Computed values

[r2SCAN] CdGaSbTe in Pmn21, gap: HSE06, wavelength: 589, thickness: 500: computed Kane energy of the transition across the least direct gap = 4.94 eV
[r2SCAN+rVV10] Ti2SnO6 in P-31m, gap: G0W0, wavelength: 800, thickness: 500: computed Kane energy of the transition across the least direct gap = 0.03 eV
[r2SCAN] NaGaTeO5 in C2/c, gap: HSE06, wavelength: 589, thickness: 500: computed Kane energy of the transition across the least direct gap = 0.00 eV
[r2SCAN] RbPbIO6 in P6322, gap: HSE06, wavelength: 589, thickness: 500: computed Kane energy of the transition across the least direct gap = 0.02 eV